Computed values

Compound, Symmetry, System, Method, Electron affinity [eV]
monoclinic Ga3InN4, Cm, "(010) face, film 6.6 angstroms in thickness", r²SCAN, 4.4
reidite (ZrSiO4), -, "(001) face, film 5.2 angstroms in thickness", HSE06@PBE, 2.4
wulfenite (PbMoO4), I41/a, "(001) surface, 6.0 Å film", r2SCAN+rVV10, 3.9
trigonal InAlPSb, P3m1, "(11-20) face, film 4.2 angstroms in thickness", GGA-PBEsol, 3.8